First-principles data

rev-vdW-DF2 run on reaction COH* → OH* + C* on Al-terminated D023-ZrAl3(110) finished: C–O distance in the transition state, breaking bond = 1.76 Å, imaginary frequency of the transition state (magnitude, rigid slab) = 218 cm⁻¹, Bader charge on the adsorbate in the transition state (net) = -2.30 e
rev-vdW-DF2 run on the reaction CH3OH* → CH3* + OH* on Mo(110) precovered with 1.1 PhMe per nm², 1.75 nm² cell finished: C–O distance in the transition state, breaking bond = 2.14 Å, imaginary frequency of the transition state (magnitude, rigid slab) = 384 cm⁻¹, Bader charge on the adsorbate in the transition state (net) = -0.46 e, ZPE correction to Ea,fwd = -0.16 eV